## zircon-type hafnium(IV) silicate, P on the Si site next to an O vacancy defect (P_{Si}–Vac_{O}), charge state 0, total spin 1/2, point group approx. Cs
PBEsol on HSE06 geometries results
remark: this charge is never the stable one
net spin on all the Hf atoms: 0.56 electrons
net spin on all the O atoms: 0.28 electrons
net spin on all the P atoms: 0.14 electrons
net spin on all the Si atoms: 0.02 electrons

## Si0.5Ge0.5(100), with OH on each dimer's Si and H on its Ge, on alternate sides of the row, In atom (in C2H6In; bonded to 2 C, and to O of the surface) of the adsorbed product of the step O-H* + InMe3 → O-InMe2* + CH4, coverage 0.82 per nm²
r²SCAN ΔSCF on r²SCAN+rVV10 geometries results
remark: not checked against measurements; one random arrangement of the alloy; the product may have lower forms
core-level In 3d5/2 binding-energy shift (relative to In bonded to 3 C in gaseous InMe3): -0.94 eV
initial-state part of the In 3d5/2 shift (relative to In bonded to 3 C in gaseous InMe3): 0.65 eV
final-state (screening) part of the In 3d5/2 shift (relative to In bonded to 3 C in gaseous InMe3): -1.59 eV

## Al3 Ni2 (P-3m1), Ru diffusion via vacancies, occupying the Ni lattice site, associated with a missing Ni atom
RPBE on r²SCAN geometries results
remark: not checked against measurements; the whole cell distorts, so it may depend on the cell's size; activation energies built on it missed their lab check
migration barrier (within the (001) plane): 2.47 eV
upper bound on the migration barrier (in all three dimensions): 2.56 eV
top of the highest hop in which the guest moves (above the lowest guest-vacancy pair): 2.47 eV

## a-InGaZnO (In:Ga:Zn = 3:1:1), O atom (neighbours Ga at 1.84 Å (which has 4 O), Zn at 2.04 Å (5 O), Zn at 2.17 Å (4 O), In at 2.22 Å (4 O); 2.71 Å from the defect) at an O vacancy (charge 0; the missing O was bonded to 2 In and 2 Zn; nearest metals In at 1.6 Å, In at 1.8 Å, Zn at 2.3 Å, Zn at 2.5 Å and Zn at 3.2 Å)
r²SCAN with half a core hole results
remark: such values missed their lab check; a learned potential made the glass; includes a lasting rearrangement of the glass
shift of the onset of the O K-edge absorption (relative to the same atom without the defect): -0.55 eV
shift of the centroid of the O K-edge absorption (relative to the same atom without the defect): -0.24 eV